First-principles data

crystal	space group	case	method	remark	result
4H-SiC	P63mc	Al on Si's site next to interstitial O, 4H polytype, charge -1, Cs symmetry	PBEsol at r²SCAN's lattice	-	bond length O-C (at the defect) 1.412 Å
hydrolysis of the Si–F bond of Si(OH)2F-F in water	-	extra explicit H2O: 3, medium: pure water, mechanism: associative	B3LYP-D4/C-PCM	this method missed its lab check	Gibbs energy rise at 25 °C (between the two points that set ωB97M-V's barrier) 37.7 kJ/mol